First-principles data

compound	symmetry	theory	calculated smallest direct gap [eV]
Li2TiO3	Cmmm	SCAN+rVV10	3.354